Simulation summary

At the HSEsol level, cubic Al4SbAs3 in P-43m, #215 shows a calculated electronic band gap of 1.3 eV.

At the HSE06 hybrid DFT level, monoclinic ZrSrSi2O7 in P21/c, #14 shows a calculated electronic band gap of 6.8 eV.

At the HSE06 hybrid DFT level, pyroxene LiGe2VO6 shows a calculated electronic band gap of 3.3 eV.

According to HSE06 hybrid DFT, zinc-blende GaAs in F-43m has a calculated electronic band gap of 1.4 eV. When GaAs (F-43m) is measured, the band gap is 1.35 eV (cubic).

According to HSE06 hybrid DFT, monoclinic CsAsOF4 in P21/c, #14 has a calculated electronic band gap of 6.5 eV.

According to DD-RSH-CAM with spin-orbit coupling, BeGeP2 in I-42d has a calculated electronic band gap of 1.7 eV.

According to HSE06 hybrid DFT, Cs3Cd2F7 in I4/mmm has a calculated electronic band gap of 5.8 eV.

According to HSE06 hybrid DFT, rhombohedral magnesium hafnate in R-3, #148 has a calculated electronic band gap of 6.8 eV.